Formula  Symmetry  Functional  Result
monoclinic Ag2HfF7  C2/c  r2SCAN  EFG Vzz (Ag) 6.85 ×10²¹ V/m²; quadrupole asymmetry parameter for silver 0.24; EFG Vzz (Hf) -15.3 ×10²¹ V/m²; quadrupole asymmetry parameter for hafnium 0.43; unsigned quadrupole coupling constant (QCC) of Hf 1245 MHz; highest-frequency Hf NQR line 262 MHz
monoclinic Na2CuNiF6  P2_1/c  HSE06  theoretical VBM–CBM gap 4.27 eV
orthorhombic CrMnRu4  Amm2  r2SCAN  formation energy 0.04 eV atom⁻¹
rhombohedral YSc2Ni9  R-3m  r2SCAN  μ0M 0.14 T; spin polarization of the density of states at the Fermi level -44 %
monoclinic RbSm(CO3)2  C2/c  r2SCAN  electron effective mass at 5° from the normal to the bc plane 0.91 mₑ; electron effective mass me* along the b direction 1.0 mₑ; me* at 5° from c 2.6 mₑ
triclinic C15H16BrNO5  P-1  r2SCAN+rVV10 shifted to the HSE06 gap  direct optical absorption onset E_onset at 1 μm⁻¹ 3.83 eV; theoretical absorption onset relative to the band gap 0.30 eV; direct optical absorption onset E_onset at 10 μm⁻¹ 4.94 eV; direct absorption coefficient at 589 nm 0.00 per μm; ideal PCE at 0.5 μm absorber thickness (direct transitions only) 0.3 %
orthorhombic Y2CoNiGe4  Amm2  r2SCAN  ε′(633 nm) 2.9; ε2 at 633 nm 14
rhombohedral La6Zn7  R-3m  r2SCAN  maximum ρλ over the transport axes 18.4 ×10⁻¹⁶ Ω m²
monoclinic CsRb(O2)Cl  Cm  r2SCAN+rVV10 shifted to the HSE06 gap  theoretical absorption onset relative to the band gap 2.60 eV; direct optical absorption onset E_onset at 10 μm⁻¹ 5.28 eV; direct absorption coefficient at 589 nm 0.00 per μm; ideal PCE at 0.5 μm absorber thickness (direct transitions only) 0.3 %
tetragonal Cu2Sn  P4/nmm  r2SCAN  maximum ρλ over the transport axes 10.4 ×10⁻¹⁶ Ω m²
monoclinic Cs4As2O7  C2  r2SCAN shifted to the HSE06 gap  589 nm refractive index for polarization 38° off the c-axis 1.68; index of refraction along b at a wavelength of 589 nm 1.69; index of refraction at 589 nm along a principal axis tilted 23° from a 1.70
orthorhombic Zr2Au3Zn5  Cmc2_1  r2SCAN  average partial charge on zirconium by Bader partitioning 1.62 e; average partial charge on gold by Bader partitioning -1.33 e; average partial charge on zinc by Bader partitioning 0.15 e
tetragonal Sc3Ag2Al  P4/mmm  r2SCAN  reflectance (λ = 450 nm) 45 %; reflectance (λ = 550 nm) 51 %; reflectance (λ = 633 nm) 56 %; reflectance (λ = 650 nm) 56 %
rhombohedral LiGdPo2  R-3m  r2SCAN+rVV10  EFG Vzz (Li) 0.00 ×10²¹ V/m²; EFG Vzz (Gd) -0.60 ×10²¹ V/m²; quadrupole asymmetry parameter for gadolinium 0.13; unsigned quadrupole coupling constant (QCC) of Gd 18.5 MHz; highest-frequency Gd NQR line 9.25 MHz; EFG Vzz (Po) 0.74 ×10²¹ V/m²
triclinic KH2C10O8S4  P-1  r2SCAN  hydrogen 1s density of states at the Fermi energy per eV per hydrogen atom 0.00; carbon 2p density of states at the Fermi energy per eV per carbon atom 0.085; oxygen 2p density of states at the Fermi energy per eV per oxygen atom 0.010; sulfur 3p density of states at the Fermi energy per eV per sulfur atom 0.38
Mg3HfZr  P63mc  r2SCAN  CIELAB lightness L* 84; CIE 1976 a* coordinate 0.00; CIELAB yellow-blue coordinate b* 3; CIELAB chroma 3